Simulation summary

Compound; Space group; System; Method; Remark; Result; experimental value
orthorhombic tungsten ditelluride; -; -; rev-vdW-DF2; -; volume 26.0 Å³/atom; -
cristobalite-like GeSe2; I-42d; (110) surface, 10.2 Å film; optB86b-vdW; -; E_vac − E_VBM 6.16 eV; -
rock-salt zinc oxide (110) surface; #225; 9.1 Å film; PBEsol+D3(BJ); -; electron work function 5.26 eV; ZnO (P63mc): work function 4.3 eV (approximate, electron transport layer)
Ga2Al3P4As; #160; -; DFT-PBE; -; conduction-band effective mass 0.37 mₑ; -
In6PN5 (10-10) surface; #157; 10.9 Å film; hybrid DFT (HSE06); -; calculated minimum direct band gap 1.185 eV; -
HfTaNbC3; #156; -; DFT (LDA); -; density of states within about 0.4 eV of the Fermi energy 0.296 states/eV per atom; -
rock-salt InSe; Fm-3m; Al substituting for In, 1 in 16; DFT-PBEsol; -; density of states within about 0.4 eV of the Fermi energy 0.425 states/eV per atom; -
cubic barium zirconate; #221; Va_Ba^{0} center, 40-atom cell; hybrid DFT (HSE06); doubtful; net μ_spin per cell 2 μ_B; -
HfTi2N3; #139; B_N center (next to 4 Hf and 2 Ti), 1 in 15; DFT-PBEsol; -; density of states within about 0.4 eV of the Fermi energy 0.383 states/eV per atom; -
calcite-type GaBO3; R-3c; neutral O vacancy, 40-atom cell; HSE06@PBE; -; "calculated largest spacing between adjacent energy levels near the Fermi level 4.049 eV; calculated E_gap (HOMO-LUMO) 4.049 eV"; -
TaNbO5; #6; Mo_Ta center, 1 in 4; DFT-PBEsol; -; substitution energy 3.45 eV; -
chalcopyrite lithium gallium telluride (110) surface; #122; 6.8 Å film; DFT-PBE; -; "average nearest-neighbor distance ⟨dNN⟩ 2.619 Å; vertical distance between the film's topmost and bottommost nuclei 5.188 Å; shortest interatomic contact 2.498 Å"; -
Sc4AlN5 (100) surface; #12; 9.1 Å film; PET-OMAD-S (machine-learned potential); -; surface formation energy 3.42 J m⁻²; -
HfZrSn2S8; #6; -; HSE06@PBE; -; calculated VBM–CBM gap 1.74 eV; -
C15b MgCu4Sn; -; Bi_Sn center, 1 in 4; DFT (LDA); -; density of states within about 0.4 eV of the Fermi energy 0.204 states/eV per atom; -
TaNb2HfC3; #160; Va_Hf^{0} center, 28-atom cell; DFT-PBE; -; "avg. 1NN radial relaxation around the defect (+ outward, − inward) 0.013 Å; maximum host-atom displacement 0.114 Å"; -
Ge (germanium); -; (311) surface plane, 8.7 Å film, hydrogen-capped; hybrid DFT (HSE06); -; calculated VBM–CBM gap 1.79 eV; -
InGaN2; #115; Ga_i^{0} center, 32-atom cell, from the pure elements; DFT (LDA); doubtful: it includes the strain energy of another functional's geometry; E_form 4.98 eV; -
CdZnO2 (11-20) surface; #156; 3.4 Å film; DFT-PBE; -; CBM depth below vacuum 4.41 eV; -
trigonal tellurium; -; -; DFT-PBE; doubtful; "average nearest-neighbor distance ⟨dNN⟩ 2.887 Å; shortest interatomic contact 2.887 Å"; -
rhombohedral perovskite AlLaO3; -; -; DFT-PBEsol; -; "cell parameter a 5.360 Å; c lattice constant 13.06 Å"; a = 3.792 Å (pseudocubic perovskite, single crystal, pseudocubic cell)
BiSbSTe2; #160; atomically thin sheet, 3 layers; HSE03; doubtful; CBM depth below vacuum 5.99 eV; -
SnSi5; Imm2; (010) surface, 11.9 Å film, hydrogen-capped; HSE06@PBE; -; E_vac − E_VBM 4.57 eV; -
antiperovskite Ca3NBi; #221; -; DFT (r2SCAN); -; calculated VBM–CBM gap 0.74 eV; -